r²SCAN run on Sc2ZrNiCu2Al3 (Amm2, no. 38) finished: atomic volume = 16.2 Å³ per atom
HSE run on ZnMn2TiO6 (R3, no. 146) finished: theoretical Eg = 2.64 eV
PET-OMat-S (machine-learned potential) run on V2Ni (I4/mcm, no. 140) (remark: without LO-TO splitting) finished: highest optical phonon frequency at Γ = 394 cm-1
HSE06+D3(BJ) run on C2H6N4Se2 (P2_1/c, no. 14), +1% biaxial strain in the (001) plane finished: conduction-band effective mass = 2.72 m₀